DFT results

Within rev-vdW-DF2, Ta$_{2}$MoSe$_{4}$Te$_{2}$ (space group P-6m2, #187) is found to have a formation enthalpy of -0.62 eV/atom. sodium iron ruthenium selenide (Na$_{2}$FeRuSe$_{6}$) (space group R-3, #148) was studied in DFT-PBEsol, where its formation enthalpy equals -0.26 eV/atom. C6H17SbN2O5 (space group P-1) was studied in MACE-MPA-0+D3(BJ) (machine-learned potential), where its formation enthalpy equals -0.59 eV/atom. potassium sodium niobate (space group Cm, #8) was studied in DFT-r2SCAN, where its formation enthalpy equals -2.78 eV/atom. Hg2Mg2SeTe3 (space group P3m1) was studied in DFT-r2SCAN, where its formation enthalpy equals -0.62 eV/atom. TlBiSTe (space group R3m, #160) was studied in DFT-r2SCAN, where its formation enthalpy equals -0.41 eV/atom. C$_{5}$FeO$_{5}$ (space group C2/c, #15) was studied in DFT-r2SCAN (remark: doubtful: it includes the strain energy of another functional's geometry), where its formation enthalpy equals -0.71 eV/atom. tantalum palladium silicide (TaPd$_{3}$Si$_{5}$) (space group Imm2, #44) was studied in DFT-r2SCAN, where its formation enthalpy equals -0.12 eV/atom. scandium pyrogermanate (space group P4$_{3}$2$_{1}$2, #96) was studied in OFR2 (remark: doubtful: it includes the strain energy of another functional's geometry), where its formation enthalpy equals -2.60 eV/atom. Within DFT (LDA), tin zirconium oxide (SnZrO$_{3}$) (space group P4mm, #99) (remark: doubtful: it includes the strain energy of another functional's geometry) is found to have a formation enthalpy of -2.71 eV/atom. Within DFT-HSE06, Rb3Na3Cd6AsP5 (space group P31m) is found to have a formation enthalpy of -0.37 eV/atom. Within SevenNet-l3i5 (machine-learned potential), uranium palladium antimonide (UPdSb$_{2}$) (space group P4/nmm, #129) is found to have a formation enthalpy of -0.43 eV/atom. barium tin lead oxide (Ba$_{2}$SnPbO$_{6}$) (space group P4/mmm, #123) was studied in SevenNet-l3i5 (machine-learned potential), where its formation enthalpy equals -1.93 eV/atom. lanthanum platinum palladium phosphide (La$_{2}$Pt$_{2}$Pd$_{2}$P$_{3}$) (space group I-4m2, #119) was studied in DFT-r2SCAN, where its formation enthalpy equals -1.27 eV/atom. strontium nickel silver silicide (SrNiAgSi) (space group R3m, #160) was studied in r2SCAN-L (remark: doubtful: it includes the strain energy of another functional's geometry), where its formation enthalpy equals -0.25 eV/atom. Within MS2, lithium strontium silver phosphide (LiSr$_{2}$AgP$_{2}$) (space group Amm2, #38) (remark: doubtful: it includes the strain energy of another functional's geometry) is found to have a formation enthalpy of -0.92 eV/atom. CrRhPtPd (space group P4mm) was studied in vdW-DF2 (remark: doubtful: it includes the strain energy of another functional's geometry), where its formation enthalpy equals -0.07 eV/atom. Within BLYP, intermetallic VPt$_{3}$Zn$_{2}$ (space group P4/mmm, #123) (remark: doubtful: it includes the strain energy of another functional's geometry) is found to have a formation enthalpy of -0.49 eV/atom. Within vdW-DF2, lithium bismuth sulfide (LiBiS) (space group P2$_{1}$/m, #11) is found to have a formation enthalpy of -0.87 eV/atom. perovskite cesium cadmium fluoride was studied in DFT-r2SCAN, where its formation enthalpy equals -2.73 eV/atom. Within DFT-PBEsol, Ti2W2CoAl7 (space group Imm2) is found to have a formation enthalpy of -0.20 eV/atom. silver cobalt tin sulfide (Ag$_{2}$CoSnS$_{4}$) (space group I-4, #82) was studied in DFT-PBEsol, where its formation enthalpy equals -0.25 eV/atom. Within DFT-r2SCAN, intermetallic Y$_{3}$FeIn (space group Pm-3m, #221) is found to have a formation enthalpy of 0.02 eV/atom. intermetallic MnFe$_{2}$Pd$_{2}$Ni$_{7}$ (space group Pmm2, #25) was studied in DFT-r2SCAN (remark: doubtful: it includes the strain energy of another functional's geometry), where its formation enthalpy equals -0.14 eV/atom. C12H12Cl12 (space group P-1) was studied in DFT (LDA) (remark: doubtful: it includes the strain energy of another functional's geometry), where its formation enthalpy equals -0.26 eV/atom. Within DFT-HSE06, MgCd$_{3}$S$_{3}$Se (space group Fmm2, #42) is found to have a formation enthalpy of -0.81 eV/atom. Within r2SCAN+rVV10, In$_{3}$AlNP$_{3}$ (space group Amm2, #38) (remark: doubtful: it includes the strain energy of another functional's geometry) is found to have a formation enthalpy of -0.24 eV/atom. Within DFT (LDA), intermetallic Mg$_{6}$Rh$_{2}$Pt (space group P-3m1, #164) (remark: doubtful: it includes the strain energy of another functional's geometry) is found to have a formation enthalpy of -0.44 eV/atom. Within r2SCAN+rVV10, magnesium tin zinc oxide (Mg$_{2}$Sn$_{5}$ZnO$_{8}$) (space group P4mm, #99) (remark: doubtful: it includes the strain energy of another functional's geometry) is found to have a formation enthalpy of -1.69 eV/atom. magnesium copper selenide (MgCuSe$_{2}$) (space group P-6m2, #187) was studied in DFT (LDA), where its formation enthalpy equals -0.55 eV/atom. Within DFT-r2SCAN, NaCl-type lanthanum antimonide is found to have a formation enthalpy of -1.54 eV/atom. Experiment gives it a formation enthalpy of -1.54 eV/atom (NaCl type). Within mBEEF, calcium magnesium rhodium silicide (CaMgRh$_{2}$Si$_{2}$) (space group P-3m1, #164) (remark: doubtful: it includes the strain energy of another functional's geometry) is found to have a formation enthalpy of -0.76 eV/atom.